First-principles data

[DFT (PBEsol)] amorphous SiO2 with 4.1 OH per nm², band of the symmetric Si-Cl stretch of Cl bonded to Si (one mode per cell) at the reacting site after the step O-H* + SiHCl3 → O-SiHCl2* + HCl, 1.5 nm² cell (remark: one small patch, and a learned potential made the glass; the product may have lower forms): mean length of the stretching bonds = 2.057 Å
[r2SCAN+rVV10//rev-vdW-DF2] CH3CH2OH(a) → CH3CH2O(a) + H(a) on the Mo(110) surface with a preadsorbed oxygen density of 10.7 atoms/nm², supercell area of 1.12 nm² (remark: the same calculation in rev-vdW-DF2 missed its lab check on clean surfaces' barriers; the layer has a lower arrangement that the search missed): activation barrier from the adsorbed reactant = 0.76 eV, energy of the transition state less that on the clean surface, both relative to the gas = 0.25 eV
[rev-vdW-DF2] reaction RuCp2* → Ru(Cp)* + (Cp)* on Ru(0001) precovered with 3.8 CO per nm², supercell area of 1.59 nm² (remark: this method missed its lab check on clean surfaces' barriers; any barrier to entering the layer is left out; the saddle is mainly another motion than the bond's breaking): energy of the transition state relative to the gas-phase reactant = -0.12 eV
[LC-ωPBE-D3(BJ)/SMD//B3LYP-D4] H2F3⁻-mediated Si–N bond breaking in the Si(NHSiH3)F2-NHSiH3 cluster model of silicon nitride in water, 1 M etchant, 3 more waters treated explicitly, associative channel (remark: this method missed its lab check): Gibbs energy of the reactant complex relative to the separated reactants (25 °C) = 31.4 kJ/mol, Gibbs energy of the first transition state relative to the separated reactants (Si-F forms and H transfer, 25 °C) = 51.7 kJ/mol, Gibbs energy of the first intermediate relative to the separated reactants (adduct, 25 °C) = 11.8 kJ/mol, Gibbs energy of the second transition state relative to the separated reactants (2 H transfers, 25 °C) = 12.4 kJ/mol, Gibbs energy of the second intermediate relative to the separated reactants (adduct, 25 °C) = -1.4 kJ/mol, Gibbs energy of the third transition state relative to the separated reactants (Si-F forms and H transfer, 25 °C) = 14.7 kJ/mol
[r2SCAN meta-GGA] TiC in Fm-3m, dissolved Re, rich limits set by the pure elements or spontaneous vacancies, ignoring other compounds (remark: not checked against measurements): equilibrium activation energy of diffusion as an interstitial, from its most stable site (Ti-rich) = 9.46 eV, equilibrium activation energy of diffusion as an interstitial, from its most stable site (C-rich) = 10.26 eV
[r2SCAN+rVV10] an O vacancy near the interface of amorphous Al2O3 on monolayer MoS2, 1.5 Å into the amorphous Al2O3 from interface 1 (remark: one site in one model; one charge is only metastable; includes a wider rearrangement of the stack; a lower structure may be missing; the same calculation in HSE06 missed its lab check): transition level above valence band of monolayer MoS2 (+2/+1) = 3.16 eV, transition level above valence band of monolayer MoS2 (+2/0) = 2.55 eV
[r2SCAN on r2SCAN+rVV10 geometries] Al(111) (clean surface), Al atom (bonded to O and 2 C) of intact adsorbed AlMe2(OiPr), areal coverage of 0.91 per square nanometer: Bader charge of Al (ground state) = 2.08 e, Bader charge of Al (with the core hole, counting its charge) = 1.47 e, adsorbate's gain of Bader electrons with the core hole (which overstates the charge transfer) = 1.23
[HSE06 at r2SCAN's lattice] A-type lanthanum oxide, silicon dopant on a lanthanum site complexed with a nitrogen dopant on an oxygen site (SiLa–NO), charge +3, at a 4-fold site of O, C1 symmetry, local vibrational mode: the 3rd highest of 5, mainly a stretch of O-Si (remark: its lab check passed, but had no case like this): harmonic wavenumber = 871 cm-1
[ωB97M-V/SMD//B3LYP-D4] H3PO4-mediated Si–N bond breaking with H3O⁺ participation in the Si(NH2)(OH)2-NHSiH3 cluster model of SiN_x in aqueous media, associative reaction path, 1 M etchant as a preformed complex, 3 added explicit waters (remark: this method missed its lab check; the change with temperature is unreliable; probably overstates the barrier, as another protonated group would leave first; ωB97M-V's Si-N barriers are far below those from measured etch rates): Gibbs energy barrier at 80 °C (largest rise from the reactants or any minimum reached first) = 18.2 kJ/mol, log10 of the Eyring rate per bond in s⁻¹ (80 °C, 1 mol/L of preassociated etchant) = 10.2, Gibbs energy barrier at 160 °C (largest rise from the reactants or any minimum reached first) = 18.9 kJ/mol, log10 of the Eyring rate per bond in s⁻¹ (160 °C, 1 mol/L of preassociated etchant) = 10.7
[r2SCAN on HSE06 geometries] monoclinic zirconia, oxygen vacancy defect complexed with a niobium dopant on a zirconium site (VO–NbZr), charge -2, spin 1/2, on the O site with 4 Zr at a mean 2.21 Å, about C1 symmetry, nucleus: Zr with 6 O at 2.11 to 2.24 Å, 3.12 Å from the atom with the most spin (remark: not checked against measurements): quadrupole coupling eQVzz/h of ⁹¹Zr = -44.0 MHz
[RPBE-D3(0) on r2SCAN+rVV10 geometries] one boron atom on suspended defect-free monolayer 1H-WSe2, at the TS for diffusion through the layer (remark: bonds of the sheet break open; the top is no saddle, but the path's highest minimum): net spin moment = 1 μB
[HSE06 hybrid DFT] corundum (alumina), zirconium dopant on an aluminum site complexed with a hafnium dopant on an aluminum site (ZrAl–HfAl), charge -1, spin 1/2, about C1 symmetry, nucleus: Al with 6 O at 1.82 to 1.99 Å, 3.5 Å from the atom with the most spin: quadrupole coupling eQVzz/h of ²⁷Al = -4.09 MHz, field-gradient asymmetry η = 0.43, net spin on the atom (in its Voronoi cell) = 0.005 electrons, net s spin on the atom (in its PAW sphere) = 0.002 electrons, net d spin on the atom (in its PAW sphere) = 0.001 electrons